{"compound": "Y4CuAg2In", "space_group": "R-3m", "method": "PET-MAD-S 1.6 (machine-learned potential)", "C44 [GPa]": 29.31, "ν_VRH": 0.299, "longitudinal acoustic velocity (polycrystalline average) [km s⁻¹]": 3.953, "polycrystalline transverse sound velocity [km s⁻¹]": 2.115, "elastic-constant Debye temperature TD [K]": 244.6}
{"compound": "Hg3ZnTe4", "space_group": "R3m, no. 160", "method": "GAM", "C44 [GPa]": 11.34, "ν_VRH": 0.304, "longitudinal acoustic velocity (polycrystalline average) [km s⁻¹]": 2.614, "polycrystalline transverse sound velocity [km s⁻¹]": 1.386, "elastic-constant Debye temperature TD [K]": 137.8}
{"compound": "V4CrFe3", "space_group": "P4/mmm, no. 123", "method": "PET-OMat-S (machine-learned potential)", "C44 [GPa]": 70.84, "ν_VRH": 0.338, "longitudinal acoustic velocity (polycrystalline average) [km s⁻¹]": 6.414, "polycrystalline transverse sound velocity [km s⁻¹]": 3.173, "elastic-constant Debye temperature TD [K]": 463.4}
{"compound": "LaMnNP", "space_group": "P4/nmm, no. 129", "method": "r2SCAN", "remark": "doubtful", "C44 [GPa]": 95.99, "orbital magnetic moment μL of the most magnetic species [μ_B]": 0.011, "ν_VRH": 0.249, "longitudinal acoustic velocity (polycrystalline average) [km s⁻¹]": 6.601, "polycrystalline transverse sound velocity [km s⁻¹]": 3.817, "elastic-constant Debye temperature TD [K]": 511.7}
{"compound": "Cd2Mg5S7", "space_group": "R3m, no. 160", "method": "PET-OMat-S (machine-learned potential)", "C44 [GPa]": 17.15, "ν_VRH": 0.345, "longitudinal acoustic velocity (polycrystalline average) [km s⁻¹]": 5.279, "polycrystalline transverse sound velocity [km s⁻¹]": 2.566, "elastic-constant Debye temperature TD [K]": 297.7}
{"compound": "V4WC4P", "space_group": "R-3m, no. 166", "method": "PET-MAD-S 1.6 (machine-learned potential)", "C44 [GPa]": 158.0, "ν_VRH": 0.265, "longitudinal acoustic velocity (polycrystalline average) [km s⁻¹]": 7.630, "polycrystalline transverse sound velocity [km s⁻¹]": 4.312, "elastic-constant Debye temperature TD [K]": 659.2}
{"compound": "MgAg2TiSe4", "space_group": "I-4, no. 82", "method": "PET-OMat-S (machine-learned potential)", "C44 [GPa]": 13.61, "ν_VRH": 0.392, "longitudinal acoustic velocity (polycrystalline average) [km s⁻¹]": 3.622, "polycrystalline transverse sound velocity [km s⁻¹]": 1.526, "elastic-constant Debye temperature TD [K]": 172.0}
{"compound": "SrZrIrAl", "space_group": "F-43m", "method": "r2SCAN", "C44 [GPa]": 11.96, "ν_VRH": 0.415, "longitudinal acoustic velocity (polycrystalline average) [km s⁻¹]": 4.073, "polycrystalline transverse sound velocity [km s⁻¹]": 1.556, "elastic-constant Debye temperature TD [K]": 195.4}